Compound & Symmetry & Theory & Theoretical VBM–CBM gap [eV] \\
\hline
NaLiIn2Te4 & I-4 & HISS & 2.5 \\